Simulation summary

Crystal; Symmetry; System; Theory; Remark; E_ads(dissociated H2O, adjacent fragments, this run's functional) [eV]
Ga3RhO6; P21/m; (100) surface; r²SCAN; on (100), O next to Rh, H to O; -0.77